DFT results

transition-state theory on ωB97M-V//r²SCAN+rVV10 gives the reaction O-H* + Ru(dmpd)2 → O-Ru(dmpd)* + Hdmpd (Ru(dmpd)2 = bis(2,4-dimethylpentadienyl)ruthenium) on OH-terminated amorphous SiO$_{2}$ (4.1 OH nm⁻²) (1.45 nm² cell, gas at 10 Pa) (remark: r2SCAN+rVV10 missed its lab check on sticking probabilities; a higher saddle may lie on the way; a lower path may exist; one patch of a glass that a learned potential made; the saddle may be that of another motion; the slab has a lower form) an Arrhenius parameter E$_{a}$ for the rate constant from the adsorbed state at 250 °C of 1.51 eV, a log10 of the first-order rate constant for reaction of the adsorbed species, in s⁻¹, at 250 °C of -2.0, a log10(k$_{rev}$/s⁻¹) at 250 °C of 4.9 and a log10 of the reaction probability at 250 °C of -7.9.

transition-state theory on r²SCAN+rVV10 predicts that the reaction N-H* + Si2H6 → N-SiH2(SiH3)* + H2 on amorphous Si$_{3}$N$_{4}$ with surface densities of 4.3 NH$_{2}$ and 4.3 NH per nm² (1.16 nm² cell, gas at 10 Pa) (remark: this method missed its lab check on sticking probabilities; a lower path may exist; its edge-sharing tetrahedra may be unusually reactive; one patch of a glass that a learned potential made; the slab has a lower form) has an Arrhenius parameter E$_{a}$ for the rate constant from the adsorbed state at 250 °C of 1.22 eV, a log₁₀ of the Arrhenius prefactor for the surface reaction starting from the adsorbed state, in s⁻¹, at 250 °C of 11.5, a log10 of the first-order rate constant for reaction of the adsorbed species, in s⁻¹, at 250 °C of -0.3, a log10(k$_{rev}$/s⁻¹) at 250 °C of -5.2 and a log10 of the reaction probability at 250 °C of -12.5.